With HSE06+SOC, we obtain for tetragonal AlGaSb2 [I-42d, No. 122] a conductivity-to-relaxation-time ratio (undoped, a direction, 600 K) of 4.8e-05 ×10¹⁸ per Ω m s, a conductivity-to-relaxation-time ratio (undoped, a direction, 900 K) of 0.0053 ×10¹⁸ per Ω m s, an intrinsic electrical conductivity in the c direction divided by the relaxation time at 600 K of 4.4e-05 ×10¹⁸ per Ω m s and an intrinsic electrical conductivity in the c direction divided by the relaxation time at 900 K of 0.0049 ×10¹⁸ per Ω m s.